First-principles data

crystal  space group  case  functional  result
cobalt (Co)  Fm-3m, cubic  foreign In atom on the (111) crystal face, unreconstructed stepped (332) surface, 11.3 Å wide terraces, close-packed B steps with triangular microfacets, one step-edge Co replaced by In every 7.3 Å along the edge  DFT-PBEsol  magnetic moment of In 0.1 μB
Ti5Si3  P63/mcm  In migration by the vacancy mechanism, on Ti's site, paired with a vacancy of Ti  DFT-r2SCAN  magnetic moment of In (at the transition state) 0 μB; relaxation volume (at the transition state) 7.3 Å³; shortest In-Si distance (at the transition state) 2.61 Å; shortest In-Ti distance (at the transition state) 2.80 Å
vanadium aluminum carbide (V<sub>2</sub>AlC)  P6<sub>3</sub>/mmc, hexagonal  indium diffusing interstitially  DFT-r2SCAN  magnetic moment of In (in the lowest state) 0 μB; relaxation volume (in the lowest state) 21.5 Å³; shortest In-V distance (in the lowest state) 2.74 Å; shortest In-Al distance (in the lowest state) 2.91 Å